r2SCAN+rVV10 run on α-PbO2-structured TiO2 with 1 Ti replaced by Bi and 1 O replaced by F in a cell of 16 formula units, lowest arrangement found, stress-free, space group P1 (remark: not checked against measurements; the α-PbO2-type cell's phonons weren't tested) finished: shortest lattice constant = 4.598 Å, middle lattice constant = 4.952 Å, longest lattice constant = 5.539 Å, volume per formula unit = 31.52 Å³, largest displacement from an ideal site = 0.45 Å
r2SCAN+rVV10 run on indium- and molybdenum-doped TiO2 anatase (2 In and 1 Mo in place of titanium in 16 formula units), lowest arrangement found, stress-free, space group C2 (remark: not checked against measurements) finished: shortest lattice constant = 3.802 Å, middle lattice constant = 3.802 Å, longest lattice constant = 9.792 Å, volume per formula unit = 35.38 Å³, largest displacement from an ideal site = 0.18 Å